At the RPBE//rev-vdW-DF2 level, the reaction C2* → 2 C* on Si-terminated MnP-type RhSi(011) (axes b < a < c) (remark: not checked against measurements) shows a ΔE of reaction with adsorbates at infinite separation of 1.26 eV.
At the HSE06-D3(BJ)//r²SCAN+rVV10 level, the ligand transfer F* + AlCl(CH3)2 → CH3* + AlFCl(CH3), which hands CH3 to a top Al atom (originally bonded to 3 O and 3 F) on fluorine-passivated α-Al2O3(0001) with 15.3 fluorine atoms per nm² (A = 1.37 nm² per surface cell) (remark: not checked against measurements; a surface atom is also pulled from its site; the product has a lower form) shows a reaction energy at infinite separation of both reactants and products of 2.26 eV and a desorption energy (E_des) of the gas-phase product of 1.76 eV.
According to optB88-vdW//rev-vdW-DF2, the decomposition of chemisorbed or physisorbed CH3C(O)CC(CH3)O to surface-bound CH3CCC(CH3)O and O on Al/Rh-terminated RhAl(110) (remark: not checked against measurements) has a ΔE of reaction with adsorbates at infinite separation of -0.29 eV.
According to RPBE//r²SCAN+rVV10, the reaction C3H9Si* + H2O → C3H10OSi + H* at a full inhibitor layer of chlorotrimethylsilane (bound by SiMe3Cl → SiC3H9* + Cl*; 2.0 per nm²) on clean W(110) (slab cell with a surface area of 1.48 nm²) (remark: r2SCAN+rVV10 missed its lab check on layers' densities and losses) has an energy change of reaction from isolated reactants to adsorbed products of -1.25 eV, a reaction energy including product desorption, relative to the separated reactants of -1.34 eV and a product desorption energy of -0.09 eV.
At the RPBE//rev-vdW-DF2 level, the reaction Ta((CH3)3CN)(N(CH3)2)(NH2)* → Ta((CH3)3CN)(N(CH3)2)* + NH2* on N-terminated ε-TaN(10-11) (remark: this method puts whole depositions too far uphill) shows a ΔE of reaction with adsorbates at infinite separation of -0.14 eV.
At the r²SCAN+rVV10//rev-vdW-DF2 level, the reaction H2* → 2 H* on Al-terminated Al3Ti(110) (remark: not checked against measurements) shows a ΔE of reaction with adsorbates at infinite separation of -0.32 eV.
At the rev-vdW-DF2//r²SCAN+rVV10 level, the reaction O-H* + Hf(NEtMe)4 → O-Hf(NEtMe)3* + HNEtMe (with further changes of bonds; Hf(NEtMe)4 = tetrakis(ethylmethylamido)hafnium) on a-SiO2 slab with 4.1 surface OH per nm² (slab cell with a surface area of 1.45 nm²) (remark: not checked against measurements; one patch of a glass that a learned potential made; other bonds change too; the slab has a lower form) shows an energy change of reaction from isolated reactants to adsorbed products of -3.26 eV, a reaction energy including product desorption, relative to the separated reactants of -2.00 eV and a product desorption energy of 1.27 eV.
According to rev-vdW-DF2//r²SCAN+rVV10, the reaction [C6H5N]H* + Hf(NMe2)4 → [C6H5N]Hf(NMe2)3* + HNMe2 (Hf(NMe2)4 = tetrakis(dimethylamido)hafnium) at a full inhibitor layer of aniline (bound by aniline + OH* → C6H6N* + H2O; 4.3 per nm²) on a-InGaZnO4 slab with 6.9 surface OH per nm² (slab cell with a surface area of 1.16 nm²) (remark: not checked against measurements; one patch of a glass that a learned potential made; the slab has a lower form) has a reaction energy including product desorption, relative to the separated reactants of 2.22 eV.
At the rev-vdW-DF2 level, the reaction MoI3* → MoI2* + I* on Mo(321) (remark: this method puts whole depositions too far uphill; a bond is so stretched that an adsorbate may be little more than its pieces) shows a ΔE of reaction with adsorbates at infinite separation of -0.20 eV.
According to optB88-vdW//rev-vdW-DF2, CH3N(C)CH2* dissociation to CH3N(C)CH* + H* at the (111) surface of rhodium (remark: not checked against measurements) has a ΔE of reaction with adsorbates at infinite separation of 0.19 eV.
According to optB88-vdW//rev-vdW-DF2, the reaction Al(CH3)2(Cp)* → Al(CH3)(Cp)* + CH3* on Al-terminated γ-TiAl(110) (remark: this method puts whole depositions too far uphill) has a ΔE of reaction with adsorbates at infinite separation of -0.08 eV.
According to rev-vdW-DF2, the reaction CH3C(CH2)CHC(CH3)CH2O* → dmpd* + O* on Ru(10-11) (dmpd: 2,4-dimethylpentadienyl) (remark: not checked against measurements) has a ΔE of reaction with adsorbates at infinite separation of -1.19 eV.
At the optB88-vdW//rev-vdW-DF2 level, NHNH* dissociation to NHN* + H* at the (211) surface of iridium (remark: not checked against measurements) shows a ΔE of reaction with adsorbates at infinite separation of -0.09 eV.
At the HSE06-D3(BJ)//r²SCAN+rVV10 level, the reaction O-H* + Ti(NMe2)4 → O-Ti(NMe2)3* + HNMe2 (Ti(NMe2)4 = tetrakis(dimethylamido)titanium) at a full inhibitor layer of butanethiol (bound by BuSH + OH* → C4H9S* + H2O; 2.7 per nm²) on a-TiO2 slab with 4.1 surface OH per nm² (slab cell with a surface area of 1.46 nm²) (remark: not checked against measurements; a surface atom is drawn up, over an unknown barrier; one patch of a glass that a learned potential made; the separated products may be too high) shows a reaction energy including product desorption, relative to the separated reactants of -0.75 eV.
According to optB88-vdW//rev-vdW-DF2, the formation of SiH3SiH2* and H* from Si2H6* on the Ni/Si-terminated NiSi(111) slab at an initial coverage of 2.6 Si* per nm² (lateral cell area: 1.16 nm²) (remark: not checked against measurements) has a ΔE of reaction with adsorbates at infinite separation of -0.75 eV.
At the rev-vdW-DF2//r²SCAN+rVV10 level, the reaction BuCHCH2 → C6H11* + H* (by C-H scission; BuCHCH2 = 1-hexene) on clean Cu(111) (slab cell with a surface area of 0.88 nm²) (remark: not checked against measurements) shows a reaction energy from the separated reactants to the adsorbed products, with the surface annealed of -0.26 eV.